1. Mn at the Σ13 (431) symmetric tilt boundary with a [-111] tilt axis in bcc molybdenum, dopant on Mo site, 0.99 dopant atoms/nm²: PBEsol (remark: the functionals differ on the solute's moment) magnetic moment of the Mn solute 0.70 μB